Relaxed structures from a DFT study of interstitial H near the interface of orthorhombic HfO2(100) on amorphous Al2O3

They can include metastable forms and reference structures, such as a clean host or a free molecule. Learned potentials proposed many of the starting structures, and made any amorphous part.

A periodic cell (Al54HHf50O181, net moment 1 μB), relaxed in r2SCAN:
286
Lattice="11.2608 0 0 0.0512 11.2991 0 0 0 24.4026" pbc="T T T"
O 6.177 1.584 0.102
O 7.086 3.956 0.064
O 3.615 8.156 0.112
O 7.475 8.678 0.114
O 4.498 10.728 0.09
O 1.395 3.405 0.168
O 4.664 4.464 0.23
O 8.588 6.105 0.164
O 10.05 10.05 0.369
O 8.914 2.175 0.471
O 11.086 6.46 0.53
O 1.815 10.959 0.537
Hf 6.401 11.06 0.946
Hf 1.903 1.664 1.135
Hf 8.825 4.254 1.148
Hf 4.132 6.373 1.051
Hf 11.059 8.332 1.218
Hf 1.072 5.071 1.419
Hf 9.838 0.628 1.548
Hf 5.523 3.035 1.463
Hf 7.52 7.205 1.504
Hf 3.249 9.702 1.463
O 3.766 1.802 1.821
O 8.15 10.899 1.963
O 10.602 4.017 2.061
O 1.544 8.554 2.063
O 5.905 6.15 2.215
O 9.427 7.913 2.411
O 0.433 1.155 2.493
O 2.807 5.635 2.52
O 5.093 10.185 2.463
O 7.303 3.411 2.557
O 6.052 1.209 2.685
O 3.863 7.972 2.718
O 1.633 3.391 2.766
O 8.344 5.658 2.783
O 10.557 10.24 2.832
O 0.398 6.36 3.127
O 7.092 8.513 3.122
O 2.659 10.884 3.143
O 9.373 1.76 3.216
O 4.881 3.927 3.231
Hf 4.338 0.653 3.713
Hf 8.788 9.639 3.692
Hf 11.11 2.9 3.768
Hf 6.578 5.126 3.85
Hf 2.117 7.417 3.776
Hf 7.532 1.848 4.071
Hf 3.063 4.088 4.104
Hf 9.849 6.365 4.077
Hf 5.314 8.638 4.085
Hf 0.812 10.874 4.099
O 3.158 2.019 4.62
O 0.939 8.83 4.64
O 7.686 11.071 4.616
O 9.952 4.324 4.652
O 5.423 6.588 4.685
O 0.146 1.311 5.126
O 2.401 5.835 5.117
O 9.176 8.106 5.083
O 4.671 10.384 5.112
O 6.903 3.552 5.176
O 5.773 1.318 5.338
O 1.291 3.564 5.373
O 8.055 5.834 5.367
O 3.542 8.112 5.354
O 10.318 10.359 5.396
O 8.786 2.038 5.826
O 4.305 4.301 5.842
O 11.058 6.574 5.824
O 6.575 8.838 5.82
O 2.056 11.063 5.854
Hf 1.934 1.814 6.389
Hf 8.7 4.09 6.392
Hf 4.208 6.369 6.385
Hf 10.964 8.639 6.386
Hf 6.486 10.884 6.369
Hf 9.945 0.632 6.723
Hf 5.468 2.885 6.723
Hf 0.96 5.154 6.707
Hf 7.734 7.423 6.712
Hf 3.25 9.681 6.737
O 6.048 6.263 7.242
O 3.762 1.706 7.274
O 10.524 3.992 7.281
O 1.53 8.534 7.268
O 8.285 10.772 7.287
O 0.462 1.163 7.743
O 2.731 5.675 7.692
O 7.234 3.433 7.752
O 9.509 7.951 7.755
O 5.067 10.178 7.784
O 6.127 1.162 7.989
O 1.62 3.402 7.993
O 8.411 5.673 7.975
O 3.9 7.939 7.972
O 10.635 10.205 7.996
O 9.347 1.786 8.465
O 4.893 4.01 8.456
O 0.379 6.26 8.463
O 7.165 8.486 8.491
O 2.722 10.724 8.51
Hf 4.375 0.597 9.01
Hf 11.059 2.886 8.994
Hf 6.584 5.176 8.988
Hf 2.117 7.389 8.972
Hf 8.865 9.697 9.04
Hf 3.092 4.042 9.319
Hf 9.834 6.377 9.336
Hf 7.548 1.883 9.392
Hf 5.357 8.586 9.387
Hf 0.858 10.841 9.359
O 5.323 6.538 9.815
O 3.293 2.049 9.902
O 0.913 8.736 9.907
O 7.71 11.121 9.934
O 9.976 4.354 9.969
O 2.405 5.754 10.217
O 6.924 3.624 10.34
O 11.217 1.256 10.351
O 9.232 8.104 10.413
O 7.99 5.907 10.543
O 4.709 10.352 10.508
O 1.271 3.482 10.613
O 3.486 8.088 10.644
O 10.303 10.357 10.63
O 5.74 1.347 10.654
O 6.663 8.855 11.078
O 8.732 2.076 11.17
O 4.292 4.271 11.206
O 11.023 6.586 11.215
Hf 1.841 1.553 11.333
O 1.987 10.806 11.271
Hf 8.551 4.187 11.637
Hf 4.045 6.294 11.575
Hf 11.026 8.672 11.595
Hf 6.524 10.871 11.663
Hf 0.788 5.009 11.866
Hf 9.982 0.726 12.02
Hf 7.808 7.414 11.953
Hf 5.293 2.762 12.139
Hf 3.406 9.581 12.11
O 5.858 6.687 12.362
O 3.409 1.872 12.622
O 10.381 4.076 12.612
O 8.42 10.675 12.598
O 2.326 5.93 12.699
O 1.413 8.52 12.833
O 0.414 1.608 12.873
O 7.039 3.483 12.956
O 6.238 1.021 13.14
O 8.332 5.73 13.107
O 9.561 8.124 13.137
O 5.219 9.973 13.242
O 10.9 10.326 13.261
O 3.784 7.72 13.383
O 9.387 1.921 13.833
O 1.353 3.848 13.814
Al 10.926 2.923 13.894
O 7.19 8.046 13.926
Al 9.278 9.823 13.945
O 2.843 10.391 13.913
Al 2.82 2.76 14.042
Al 2.071 7.126 14.037
Al 5.484 7.477 13.969
O 4.36 3.641 14.078
Al 1.187 9.851 14.219
Al 7.843 2.631 14.265
O 0.288 6.325 14.452
H 7.298 8.825 14.5
Al 6.418 0.211 14.696
Al 7.643 5.606 14.73
Al 10.08 7.281 14.707
O 5.855 5.87 14.815
Al 4.224 9.894 14.974
O 7.887 10.367 15.109
Al 4.399 4.951 15.202
O 2.75 5.733 15.312
O 1.64 8.359 15.313
O 7.047 1.657 15.439
O 8.081 4.018 15.386
Al 0.975 4.897 15.361
O 10.138 8.958 15.422
O 2.267 2.089 15.479
O 5.198 8.388 15.488
O 10.786 3.788 15.552
O 8.844 6.527 15.717
O 0.787 10.911 15.652
O 5.143 11.217 15.776
Al 1.644 0.903 16.497
O 3.258 9.917 16.514
Al 9.357 3.875 16.639
Al 11.053 9.873 16.642
Al 8.217 10.176 16.874
O 4.383 4.735 16.959
Al 6.046 8.042 17.017
Al 2.282 8.587 16.953
Al 7.322 1.894 17.121
O 1.166 5.178 17.197
O 9.061 2.235 17.297
O 7.799 8.527 17.265
O 6.596 6.357 17.416
O 9.794 10.772 17.428
Al 2.913 5.595 17.48
Al 4.37 10.97 17.455
Al 8.526 6.803 17.624
O 7.282 0.194 17.676
O 2.823 0.686 17.815
O 0.456 1.334 17.759
O 6.437 3.132 17.827
O 3.152 7.314 17.753
Al 5.9 4.753 17.887
O 0.813 9.124 17.856
O 5.33 9.359 17.915
O 9.006 5.014 17.955
O 10.297 7.138 18.21
Al 10.054 1.102 18.276
Al 0.205 5.818 18.549
O 5.073 0.291 18.975
Al 1.661 1.089 19.144
O 3.125 5.315 19.3
Al 0.068 8.284 19.3
Al 6.899 0.083 19.401
O 1.229 6.945 19.458
Al 5.006 9.178 19.604
O 1.693 2.839 19.726
O 5.843 4.871 19.651
O 7.968 6.757 19.688
O 10.187 2.125 19.781
O 10.827 4.739 19.783
Al 3.07 7.196 19.75
O 4.999 7.436 19.849
O 3.229 9.155 19.832
O 8.814 0.185 19.895
Al 9.023 5.111 19.946
O 0.548 11.139 19.961
O 9.8 8.859 20.121
Al 3.07 3.858 20.24
O 6.819 1.589 20.337
O 4.456 2.803 20.327
O 8.093 3.686 20.306
Al 6.297 6.395 20.311
O 6.436 9.973 20.331
Al 4.449 1.056 20.417
Al 0.112 3.207 20.406
O 2.77 0.538 20.479
Al 6.266 3.335 20.488
Al 8.594 1.974 20.613
Al 10.24 10.539 20.641
Al 2.063 10.199 20.727
O 0.834 8.894 20.961
Al 8.874 7.664 21.125
O 9.28 5.967 21.565
O 3.039 7.147 21.788
O 4.999 0.295 21.944
O 2.544 4.282 21.93
O 7.721 8.681 22.028
O 0.24 2.766 22.115
O 6.398 6.215 22.053
Al 6.323 10.264 22.084
O 6.222 3.476 22.29
O 8.729 2.042 22.38
O 0.473 6.319 22.434
Al 0.287 8.075 22.404
O 2.77 10.075 22.408
O 10.264 10.549 22.389
O 5.28 8.866 22.517
Al 2.137 5.881 22.634
Al 3.582 8.529 22.789
Al 1.811 2.981 22.911
O 9.838 7.966 22.893
Al 3.65 0.147 23.096
Al 6.559 7.746 23.086
Al 10.021 5.988 23.288
O 2.741 1.602 23.399
Al 7.304 2.463 23.414
Al 10.162 2.472 23.398
Al 6.022 4.949 23.389
Al 8.819 9.558 23.393
O 7.42 10.852 23.373
O 9.997 4.217 23.774
O 0.828 8.91 23.821
Al 0.272 10.656 23.798
O 11.116 1.115 24.224
O 5.883 6.659 24.304
O 2.42 5.831 24.362

A periodic cell (Al54HHf50O181, charge -1), relaxed in r2SCAN:
286
Lattice="11.2608 0 0 0.0512 11.2991 0 0 0 24.4026" pbc="T T T"
O 6.162 1.588 0.073
O 1.373 3.405 0.138
O 8.577 6.101 0.147
O 3.615 8.155 0.115
O 7.483 8.685 0.139
O 4.493 10.744 0.098
O 4.668 4.469 0.229
O 10.06 10.053 0.383
O 8.993 2.186 0.546
O 11.082 6.451 0.529
O 1.821 10.961 0.547
Hf 6.41 11.056 0.922
Hf 1.893 1.67 1.116
Hf 8.822 4.235 1.121
Hf 4.125 6.372 1.05
Hf 11.058 8.323 1.215
Hf 5.516 3.027 1.449
Hf 1.067 5.063 1.405
Hf 7.515 7.186 1.501
Hf 3.25 9.699 1.456
Hf 9.849 0.617 1.556
O 3.759 1.8 1.808
O 8.148 10.895 1.972
O 10.594 4.032 2.068
O 1.542 8.548 2.066
O 5.898 6.13 2.216
O 9.423 7.896 2.405
O 0.44 1.14 2.495
O 7.294 3.399 2.532
O 2.803 5.62 2.514
O 5.096 10.169 2.457
O 6.047 1.201 2.67
O 1.629 3.378 2.75
O 3.86 7.955 2.71
O 8.338 5.638 2.768
O 10.556 10.215 2.844
O 0.399 6.351 3.12
O 7.088 8.493 3.118
O 2.662 10.862 3.147
O 9.378 1.742 3.239
O 4.876 3.905 3.227
Hf 4.336 0.636 3.7
Hf 8.778 9.622 3.683
Hf 11.109 2.885 3.759
Hf 6.574 5.105 3.842
Hf 2.115 7.401 3.768
Hf 7.527 1.827 4.059
Hf 3.06 4.067 4.098
Hf 9.846 6.339 4.055
Hf 5.308 8.621 4.074
Hf 0.812 10.853 4.095
O 3.15 1.996 4.61
O 0.939 8.808 4.643
O 7.679 11.055 4.615
O 9.954 4.303 4.652
O 5.414 6.568 4.68
O 0.139 1.29 5.117
O 2.398 5.813 5.112
O 9.172 8.077 5.066
O 4.661 10.365 5.102
O 6.9 3.526 5.166
O 5.766 1.295 5.334
O 8.049 5.806 5.336
O 3.532 8.094 5.345
O 1.295 3.538 5.371
O 10.313 10.332 5.403
O 8.773 2.013 5.831
O 4.299 4.271 5.84
O 11.055 6.542 5.812
O 6.57 8.821 5.799
O 2.055 11.045 5.841
Hf 1.929 1.786 6.383
Hf 8.699 4.071 6.383
Hf 4.197 6.342 6.38
Hf 10.949 8.6 6.374
Hf 6.47 10.862 6.363
Hf 9.93 0.613 6.709
Hf 5.46 2.857 6.728
Hf 0.952 5.122 6.707
Hf 7.728 7.39 6.683
Hf 3.237 9.658 6.723
O 6.044 6.213 7.221
O 3.753 1.681 7.269
O 10.526 3.945 7.273
O 1.509 8.537 7.277
O 8.267 10.765 7.285
O 0.458 1.108 7.718
O 7.235 3.397 7.748
O 2.727 5.635 7.69
O 9.493 7.917 7.731
O 5.033 10.161 7.768
O 8.42 5.636 7.923
O 3.874 7.912 7.945
O 6.112 1.137 8
O 1.602 3.369 8.02
O 10.596 10.155 8.001
O 0.382 6.245 8.439
O 7.145 8.464 8.418
O 9.363 1.742 8.475
O 4.879 3.941 8.475
O 2.678 10.738 8.495
Hf 4.359 0.573 9.023
Hf 11.06 2.848 9.017
Hf 6.592 5.136 8.971
Hf 2.105 7.36 8.977
Hf 8.798 9.68 9.045
Hf 3.079 4.002 9.348
Hf 9.834 6.362 9.313
Hf 0.808 10.764 9.292
Hf 7.56 1.839 9.401
Hf 5.352 8.553 9.359
O 5.316 6.494 9.766
O 3.155 1.952 9.89
O 9.989 4.323 9.947
O 0.909 8.748 9.905
O 7.674 11.123 9.939
O 2.418 5.729 10.212
O 0.165 1.204 10.277
O 6.935 3.573 10.35
O 8 5.866 10.445
O 9.254 8.093 10.368
O 4.694 10.311 10.458
O 3.49 8.043 10.602
O 10.258 10.384 10.606
O 5.698 1.327 10.686
O 1.276 3.483 10.705
O 6.727 8.882 10.915
O 8.821 2.021 11.145
O 4.324 4.227 11.2
O 11.033 6.567 11.169
O 2.046 10.895 11.163
Hf 1.852 1.578 11.487
Hf 8.582 4.148 11.584
Hf 4.073 6.267 11.571
Hf 10.975 8.697 11.645
Hf 6.473 10.82 11.685
Hf 0.777 5.043 11.93
Hf 7.839 7.429 11.883
Hf 9.955 0.62 12.142
Hf 3.328 9.527 12.06
Hf 5.342 2.745 12.187
O 5.867 6.821 12.258
O 10.378 4.062 12.632
O 8.394 10.681 12.644
O 3.414 1.946 12.684
O 2.392 5.878 12.705
O 1.463 8.499 12.742
O 0.403 1.601 12.912
O 7.102 3.403 12.969
O 8.26 5.689 12.958
O 9.606 8.034 13.103
O 5.111 9.831 13.094
O 11.002 10.288 13.12
O 6.107 0.937 13.189
O 3.772 7.721 13.366
O 7.255 8.438 13.582
Al 5.569 7.817 13.787
O 9.395 1.934 13.903
Al 10.938 2.937 13.935
O 1.382 3.833 13.86
O 2.809 10.411 13.867
Al 2.072 7.129 13.989
Al 8.671 9.48 14.011
Al 2.889 2.848 14.124
O 4.415 3.741 14.1
Al 1.153 9.854 14.174
O 0.316 6.31 14.291
Al 7.942 2.777 14.379
Al 7.509 5.716 14.542
O 5.796 6.087 14.66
Al 6.414 0.39 14.826
Al 10.047 7.173 14.83
Al 4.197 9.945 14.936
H 8.24 7.07 14.997
Al 4.422 5.128 15.151
O 7.793 10.549 15.23
O 2.729 5.777 15.33
O 1.563 8.362 15.259
O 8.051 4.26 15.368
Al 0.942 4.962 15.374
O 5.301 8.54 15.403
O 9.966 8.948 15.402
O 6.976 1.882 15.5
O 2.39 2.015 15.482
O 10.803 3.816 15.538
O 0.758 10.895 15.635
O 5.013 0.001 15.758
O 9.734 6.18 16.286
Al 1.692 0.852 16.466
O 3.238 9.887 16.475
Al 9.394 4.35 16.59
Al 10.956 9.87 16.578
O 4.489 4.878 16.908
Al 6.184 8.127 16.891
Al 2.206 8.585 16.911
Al 8.223 10.299 16.927
Al 7.371 2.068 17.186
O 9.091 2.499 17.165
O 1.182 5.209 17.228
O 6.697 6.448 17.307
O 7.926 8.599 17.284
Al 2.948 5.624 17.445
Al 4.362 10.943 17.435
O 9.821 10.928 17.408
O 0.544 1.431 17.701
O 3.109 7.348 17.733
O 7.351 0.355 17.754
O 2.818 0.609 17.825
Al 8.603 6.832 17.798
O 0.691 9.055 17.798
O 5.389 9.37 17.846
Al 6.012 4.864 17.863
Al 10.119 1.347 18.005
O 6.396 3.178 17.991
O 8.732 5.009 18.162
O 10.27 7.037 18.608
Al 0.291 5.803 18.665
O 5.059 0.225 18.981
Al 1.689 1.073 19.14
O 3.127 5.31 19.264
Al 0.085 8.295 19.382
Al 6.899 0.082 19.454
O 1.289 6.968 19.525
Al 4.99 9.226 19.532
O 5.874 4.981 19.628
O 10.101 2.016 19.696
O 1.661 2.81 19.732
O 7.886 6.92 19.726
Al 3.091 7.223 19.725
O 10.819 4.645 19.777
O 4.958 7.487 19.839
O 3.213 9.197 19.78
Al 9.013 5.092 19.976
O 0.579 11.152 19.97
O 8.639 0.119 20.192
Al 3.029 3.86 20.212
O 9.825 8.946 20.163
O 6.717 1.616 20.346
O 4.429 2.833 20.252
Al 6.268 6.488 20.339
O 6.407 9.941 20.328
Al 4.499 1.085 20.413
Al 0.048 3.094 20.37
Al 6.24 3.386 20.367
O 8.095 3.658 20.395
O 2.808 0.561 20.496
Al 8.524 1.921 20.649
Al 2.082 10.222 20.735
Al 10.224 10.622 20.659
O 0.874 8.903 20.996
Al 8.865 7.722 21.083
O 9.273 6.016 21.539
O 3.066 7.141 21.801
O 2.493 4.271 21.908
O 5.033 0.309 21.955
O 0.179 2.692 22.088
O 6.39 6.258 22.071
O 7.737 8.72 22.056
Al 6.355 10.249 22.075
O 6.116 3.532 22.218
O 8.66 2.034 22.426
O 0.468 6.335 22.433
Al 0.288 8.095 22.422
O 2.799 10.076 22.41
O 10.318 10.567 22.413
Al 2.131 5.881 22.62
O 5.298 8.88 22.558
Al 3.601 8.526 22.789
Al 1.761 2.956 22.874
O 9.845 7.98 22.929
Al 3.669 0.158 23.082
Al 6.579 7.767 23.115
Al 7.153 2.494 23.287
Al 10.01 6.001 23.27
O 2.725 1.599 23.384
Al 10.119 2.455 23.42
Al 6.004 4.976 23.369
Al 8.839 9.569 23.402
O 7.424 10.852 23.397
O 9.993 4.218 23.747
O 0.847 8.911 23.843
Al 0.292 10.659 23.809
O 11.131 1.114 24.234
O 5.885 6.67 24.322
O 7.088 3.938 24.4
O 2.419 5.826 24.353

A periodic cell (Al54HHf50O181, net moment 1 μB), relaxed in r2SCAN:
286
Lattice="11.2608 0 0 0.0512 11.2991 0 0 0 24.4026" pbc="T T T"
O 7.097 3.945 0.02
O 6.18 1.584 0.082
O 3.618 8.151 0.109
O 7.483 8.685 0.128
O 4.502 10.735 0.093
O 1.391 3.404 0.151
O 4.676 4.464 0.228
O 8.594 6.101 0.155
O 10.061 10.05 0.37
O 8.972 2.177 0.51
O 11.095 6.456 0.526
O 1.828 10.955 0.535
Hf 6.415 11.051 0.928
Hf 4.136 6.368 1.048
Hf 1.906 1.663 1.118
Hf 8.832 4.237 1.13
Hf 11.068 8.329 1.212
Hf 1.076 5.062 1.408
Hf 9.852 0.619 1.545
Hf 5.525 3.025 1.452
Hf 7.527 7.19 1.5
Hf 3.258 9.694 1.456
O 3.771 1.796 1.813
O 8.157 10.893 1.967
O 10.605 4.024 2.07
O 1.551 8.545 2.063
O 5.91 6.136 2.217
O 9.434 7.897 2.402
O 0.444 1.14 2.486
O 7.305 3.397 2.54
O 2.813 5.619 2.514
O 5.104 10.168 2.457
O 6.058 1.197 2.675
O 3.87 7.954 2.712
O 1.639 3.377 2.757
O 8.348 5.64 2.776
O 10.567 10.216 2.833
O 0.409 6.346 3.124
O 7.101 8.496 3.121
O 2.669 10.865 3.142
O 9.384 1.743 3.228
O 4.887 3.909 3.229
Hf 4.346 0.633 3.701
Hf 8.794 9.62 3.683
Hf 11.118 2.882 3.759
Hf 6.585 5.104 3.842
Hf 2.126 7.396 3.768
Hf 7.537 1.826 4.06
Hf 3.071 4.065 4.099
Hf 9.857 6.337 4.06
Hf 5.321 8.617 4.075
Hf 0.822 10.85 4.09
O 3.164 1.995 4.616
O 0.95 8.806 4.642
O 7.694 11.052 4.618
O 9.964 4.3 4.658
O 5.431 6.566 4.687
O 0.152 1.285 5.116
O 2.409 5.81 5.114
O 9.185 8.076 5.069
O 4.676 10.36 5.103
O 6.912 3.526 5.172
O 5.778 1.293 5.337
O 3.545 8.089 5.349
O 1.303 3.535 5.376
O 8.062 5.805 5.354
O 10.324 10.33 5.398
O 8.79 2.014 5.832
O 4.312 4.271 5.846
O 11.067 6.54 5.818
O 6.581 8.815 5.812
O 2.07 11.04 5.841
Hf 1.943 1.782 6.38
Hf 8.711 4.067 6.389
Hf 4.212 6.337 6.381
Hf 10.963 8.597 6.371
Hf 6.485 10.859 6.363
Hf 9.943 0.609 6.705
Hf 5.476 2.856 6.727
Hf 0.963 5.119 6.707
Hf 7.737 7.387 6.694
Hf 3.253 9.653 6.72
O 6.053 6.215 7.24
O 3.767 1.684 7.277
O 10.532 3.95 7.288
O 1.527 8.529 7.277
O 8.283 10.759 7.29
O 0.469 1.106 7.72
O 2.737 5.634 7.694
O 9.504 7.917 7.739
O 7.249 3.395 7.756
O 5.049 10.158 7.774
O 6.131 1.134 7.999
O 1.61 3.365 8.019
O 8.423 5.637 7.961
O 3.896 7.908 7.958
O 10.618 10.15 7.993
O 0.391 6.244 8.449
O 7.16 8.461 8.449
O 9.376 1.738 8.481
O 4.896 3.944 8.482
O 2.696 10.737 8.494
Hf 4.377 0.57 9.014
Hf 11.067 2.846 9.02
Hf 6.6 5.13 8.986
Hf 2.121 7.355 8.972
Hf 8.823 9.674 9.042
Hf 3.088 3.994 9.339
Hf 9.848 6.36 9.326
Hf 0.827 10.769 9.277
Hf 7.572 1.842 9.401
Hf 5.368 8.543 9.372
O 5.341 6.495 9.8
O 3.173 1.944 9.897
O 0.923 8.75 9.895
O 7.685 11.113 9.945
O 10.019 4.329 9.979
O 2.423 5.718 10.215
O 0.176 1.193 10.285
O 6.952 3.573 10.357
O 9.255 8.088 10.386
O 8.018 5.854 10.512
O 4.714 10.303 10.473
O 3.498 8.035 10.609
O 10.264 10.384 10.591
O 5.707 1.329 10.673
O 1.296 3.46 10.689
O 6.728 8.857 10.988
O 8.835 2.03 11.154
O 4.323 4.227 11.199
O 11.05 6.58 11.18
O 2.07 10.877 11.165
Hf 1.874 1.558 11.486
Hf 8.589 4.152 11.632
Hf 4.075 6.262 11.585
Hf 11.006 8.709 11.614
Hf 6.484 10.823 11.67
Hf 0.79 5.026 11.876
Hf 7.841 7.389 11.919
Hf 9.976 0.622 12.122
Hf 3.367 9.516 12.066
Hf 5.34 2.748 12.166
O 5.879 6.791 12.31
O 10.396 4.084 12.643
O 3.418 1.954 12.698
O 2.356 5.886 12.701
O 8.392 10.661 12.651
O 1.474 8.501 12.752
O 0.408 1.618 12.901
O 7.098 3.398 12.95
O 8.299 5.706 13.082
O 9.635 8.06 13.102
O 5.167 9.798 13.135
O 11.022 10.303 13.093
O 6.116 0.934 13.174
O 3.788 7.686 13.344
O 7.328 8.31 13.745
Al 5.575 7.777 13.84
O 2.83 10.426 13.849
O 9.401 1.931 13.898
Al 10.936 2.944 13.931
O 1.374 3.843 13.879
Al 2.101 7.135 14.003
Al 8.688 9.516 14.022
Al 2.901 2.867 14.133
O 4.422 3.77 14.088
Al 1.169 9.888 14.158
Al 7.898 2.708 14.341
O 0.329 6.337 14.415
Al 7.664 5.71 14.732
Al 10.159 7.325 14.706
Al 6.391 0.336 14.801
O 5.912 6.066 14.754
Al 4.165 9.955 14.963
Al 4.471 5.138 15.16
O 7.778 10.516 15.246
O 2.764 5.796 15.317
O 1.591 8.399 15.252
O 8.062 4.118 15.405
Al 0.985 4.937 15.371
O 5.136 8.486 15.433
O 10.006 9.016 15.379
O 6.964 1.815 15.482
O 2.376 2.064 15.502
H 7.329 7.945 15.489
O 10.778 3.85 15.564
O 0.758 10.95 15.599
O 8.935 6.546 15.72
O 5.057 11.293 15.765
Al 1.695 0.876 16.479
O 3.185 9.975 16.49
Al 9.35 3.998 16.636
Al 10.979 9.932 16.567
O 4.444 4.858 16.914
Al 6.12 8.117 16.904
Al 2.22 8.624 16.911
Al 8.196 10.278 16.953
Al 7.305 1.994 17.173
O 9.055 2.335 17.245
O 1.176 5.216 17.194
Al 2.932 5.651 17.438
O 6.638 6.437 17.412
O 7.867 8.63 17.43
O 9.796 10.883 17.432
Al 4.348 10.976 17.456
O 7.277 0.308 17.743
O 0.507 1.402 17.711
Al 8.532 6.871 17.699
O 3.102 7.372 17.729
O 2.831 0.692 17.844
O 0.733 9.148 17.787
O 5.333 9.383 17.843
O 6.421 3.202 17.931
Al 5.924 4.848 17.892
O 8.956 5.062 17.986
Al 10.108 1.228 18.153
O 10.308 7.134 18.244
Al 0.237 5.836 18.577
O 5.045 0.228 19.015
Al 1.666 1.111 19.146
O 3.117 5.343 19.261
Al 0.063 8.32 19.286
Al 6.898 0.089 19.46
O 1.233 6.985 19.47
Al 4.993 9.236 19.541
O 10.149 2.096 19.738
O 1.668 2.858 19.715
O 5.834 4.95 19.655
O 7.965 6.796 19.707
Al 3.069 7.241 19.725
O 10.817 4.729 19.767
O 4.978 7.492 19.835
O 3.212 9.2 19.791
Al 9.01 5.124 19.95
O 0.545 11.162 19.943
O 8.718 0.157 20.056
O 9.806 8.88 20.125
Al 3.049 3.886 20.208
O 6.764 1.62 20.346
O 4.435 2.83 20.27
O 8.091 3.686 20.303
Al 6.282 6.469 20.32
O 6.428 9.948 20.331
Al 4.451 1.082 20.427
Al 0.078 3.188 20.389
Al 6.245 3.376 20.416
O 2.761 0.578 20.507
Al 8.559 1.958 20.623
Al 10.227 10.568 20.644
Al 2.063 10.228 20.724
O 0.84 8.923 20.958
Al 8.883 7.682 21.13
O 9.284 5.977 21.562
O 3.042 7.16 21.78
O 5.011 0.305 21.949
O 2.526 4.285 21.909
O 7.729 8.695 22.041
O 0.216 2.745 22.096
O 6.397 6.25 22.056
Al 6.331 10.255 22.079
O 6.17 3.515 22.24
O 8.697 2.061 22.393
O 0.478 6.329 22.426
Al 0.296 8.088 22.392
O 2.782 10.08 22.402
O 10.286 10.554 22.396
O 5.288 8.876 22.546
Al 2.141 5.888 22.622
Al 3.589 8.533 22.785
Al 1.795 2.976 22.886
O 9.847 7.973 22.891
Al 3.657 0.152 23.093
Al 6.569 7.761 23.103
Al 7.221 2.484 23.333
Al 10.03 5.99 23.282
O 2.74 1.607 23.392
Al 10.148 2.465 23.407
Al 6.021 4.968 23.374
Al 8.832 9.566 23.391
O 7.424 10.852 23.376
O 10.012 4.217 23.768
O 0.84 8.907 23.82
Al 0.287 10.654 23.793
O 11.133 1.11 24.216
O 5.893 6.662 24.313
O 2.428 5.826 24.352
